Simulation summary

## TiSnS4 (Imma), -1.5% biaxial strain in the (001) plane
DFT (LDA) results
computed band gap: 0.00 eV

## monoclinic calcium lanthanum palladium germanide CaLaPd4Ge4 (C2/m), +1.5% axial strain in the [010] direction
DFT-PBEsol results
maximum distance from Ge to its first-shell neighbors: 2.545 angstrom
⟨ε⊥⟩: -0.457 %